Calculations on the gas-phase dissociative ionization e⁻ + Hf(NH2)(NMe2)3 → Hf(NMe2)3⁺ + NH2 + 2 e⁻ with B2GP-PLYP-D3(BJ)//ωB97X-D3(BJ) (remark: not checked against measurements) yield a thermochemical threshold energy at 0 K of 9.80 eV.
With transition-state theory on RPBE with PBEsol's prefactor, we obtain for one adsorbed Rh atom at a B-type step (triangular microfacet) of Rh(111) with an alternating Rh–Ru step edge (remark: the same calculation in r2SCAN+rVV10 missed its lab check on barriers; the added element's arrangement is assumed) a rate per path of hopping on the terrace (25 °C) of 3.2e+08 s⁻¹, a rate per path of hopping on the terrace (100 °C) of 1.9e+09 s⁻¹, a rate per path of hopping on the terrace (250 °C) of 1.5e+10 s⁻¹ and a rate per path of hopping on the terrace (400 °C) of 4.6e+10 s⁻¹.
With HSE06, we obtain for V_O near the a-Al2O3/β-Ga2O3(-201) interface (0.7 Å from interface 2 in a-Al2O3, coordinated by 2 Al and 2 Ga) (remark: one site in one model; a metastable level; a lower structure may be missing; this method missed its lab check) a vertical level above valence band of β-Ga2O3 (charge +1 to +2) of 2.33 eV, a relaxation energy after the vertical transition (charge +1 to +2) of 1.52 eV and a mass-weighted displacement ΔQ between the charge states (+2/+1) of 3.2 amu^½ Å.
With LAK on r2SCAN geometries, we obtain for a Ga atom (bonded to 4 O; 3.85 Å from the defect) at an O vacancy (charge 0; the missing O was bonded to 2 Ga and 1 Zn; nearest metals Ga at 1.6 Å, Ga at 1.7 Å, Zn at 2.6 Å, Ga at 3.3 Å and Zn at 3.5 Å) in low-density amorphous InGaZnO4 (5.24 g/cm³) (remark: such values missed their lab check; a learned potential made the glass) a quadrupole coupling C_Q of ⁷¹Ga of 13.9 MHz.
Calculations on the point defect Pb_{Si} in 4H-carborundum (4H, Si h-site, charge state 0, defect density 1e20 cm-3, isotropic average) with PBEsol (partly with r2SCAN force constants) + T-matrix and Boltzmann transport (remark: the same calculation in r2SCAN missed its lab check; from a small supercell, whose images affect the defect strongly) yield a lattice thermal conductivity at 300 K (with only the defect's mass change) of 128 W/(m K) and a lattice thermal conductivity at 300 K (with only the defect's force-constant change) of 314 W/(m K).
Calculations on tetragonal (P42/nmc) Hf0.5Zr0.5O2 with La on 12.5% of the cation sites, Si on 6.25% of the cation sites and compensating vacancies on 3.12% of the O sites (stress-free, one quasi-random Hf13Zr13La4Si2O62 cell) with HSE06 on r2SCAN+rVV10 geometries (remark: not checked against measurements; the tetragonal cell is distorted, and is tetragonal only on average) yield a calculated band gap (counting any defect levels) of 5.47 eV.
With PBEsol, we obtain for the point defect Sc_{Ti} in TiN (titanium(III) nitride) (remark: not checked against measurements) an isotropic principal value of the elastic dipole (positive if it expands the crystal) of 5.7 eV.
Calculations on the Cu(111) surface carrying 13.7 adsorbed oxygen atoms per nm², with no termination before adsorption (0.66 nm^2 surface supercell) with r2SCAN+rVV10 (remark: a rebuilt layer, which a real surface needn't reach) yield a mean Bader charge (added O bonded to 4 Cu, with at least one of those over 0.6 Å above it) of -1.12 e and a mean O-Cu bond length (added O bonded to 4 Cu, with at least one of those over 0.6 Å above it) of 1.911 Å.
Calculations on the gas-phase dissociation InH2(OSiMe3) → InH2 + OSiMe3 with PBE0-D3(BJ)//ωB97X-D3(BJ) (remark: not checked against measurements) yield a bond dissociation energy at 0 K of 3.94 eV.
With PBEsol, we obtain for potarite (PdHg) (space group No. 123) (after r2SCAN structural relaxation) a ballistic conductance per area (across the (001) plane) of 0.765 ×10¹⁵ S/m², a ballistic conductance per area (across the (100) plane) of 0.589 ×10¹⁵ S/m², a ballistic conductance per area (across the (110) plane) of 0.492 ×10¹⁵ S/m², a ballistic conductance per area (across the (101) plane) of 0.589 ×10¹⁵ S/m² and a ballistic conductance per area (across the (111) plane) of 0.577 ×10¹⁵ S/m².
With r2SCAN-D4//ωB97X-D3(BJ), we obtain for gaseous SiMe2(iPr) (name: isopropyldimethylsilicon) (remark: not checked against measurements) a vertical ionization energy of 7.17 eV, an adiabatic ionization energy of 6.18 eV, a vertical electron affinity of 0.17 eV and an anion vertical detachment energy of 1.33 eV.
With scalar-relativistic Hartree-Fock, we obtain for an isolated pair of neutral Sn and Ba atoms (lowest electronic state found, relative to the separate atoms) (remark: not checked against measurements) an interaction energy (1.4 Å apart) of 72.46 eV, an interaction energy (1.5 Å apart) of 51.67 eV, an interaction energy (1.6 Å apart) of 36.90 eV, an interaction energy (1.8 Å apart) of 18.83 eV, an interaction energy (2 Å apart) of 9.665 eV and an interaction energy (2.2 Å apart) of 5.053 eV.
With LAK with a full core hole on r2SCAN geometries, we obtain for an O atom (neighbours In at 2.07 Å (which has 5 O), In at 2.12 Å (6 O), In at 2.14 Å (6 O)) in amorphous oxide with a metal composition of In:Ga:Zn = 4:2:3 (quenched structure 3, no defects, broadening of 1 eV, energy axis shifted so the ZnO peak matches experiment) (remark: such values missed their lab check; a learned potential made the glass) an onset of the O K-edge absorption (where the cross-section reaches 0.25 Mb) of 531.16 eV, a centroid of the O K-edge absorption (over 528 to 548 eV) of 538.21 eV, a peak energy of the O K-edge absorption (1st of 4 peaks) of 532.8 eV, a peak energy of the O K-edge absorption (2nd of 4 peaks) of 538.6 eV, a peak energy of the O K-edge absorption (3rd of 4 peaks) of 541.1 eV and a peak energy of the O K-edge absorption (4th of 4 peaks) of 544.0 eV.
Calculations on the reaction C=C + H2O → C(OH)-CH of one molecule with one C=C bond in C96H54 model of a-C:H at 36 at% H (mean of representative bonds, n = 3) with PBE0-D3(BJ) on r2SCAN+rVV10 geometries (remark: the same calculation in r2SCAN+rVV10 missed its lab check on reaction energies; the glass is a bond-switching model) yield a reaction energy (from the free gas and the empty glass, negative if favourable) of 0.56 eV.
With ωB97M-V/SMD//B3LYP-D4 with 12 explicit outer waters, we obtain for aqueous [Cu(H2PO4)(H2O)2] (T-shaped, singlet, ligand bound by 1 phosphoryl O, protonated at phosphoryl O ×2; ligand, in any protonation state: phosphate) a total intrinsic atomic orbital charge on the outer waters of 0.13 e.
Calculations on a Zn atom (bonded to 5 O; to 4 O without the defect; 1.87 Å from the defect) at an O vacancy (charge +2; the missing O was bonded to 2 Ga and 1 Zn; nearest metals Zn at 1.9 Å, Ga at 2.2 Å, Zn at 2.5 Å, Zn at 2.6 Å and Ga at 2.9 Å) in amorphous In-Ga-Zn oxide (In:Ga:Zn = 1:1:2) with r²SCAN (remark: not checked against measurements; a learned potential made the glass; includes a lasting rearrangement of the glass; without the cell's charged background, about 0.2 eV higher per unit of positive charge; with the core hole its sign may differ) yield an initial-state Zn 1s binding-energy shift (relative to its element's mean in the defect-free film) of -0.40 eV and an initial-state Zn 1s binding-energy shift (relative to the same atom without the defect) of -0.32 eV.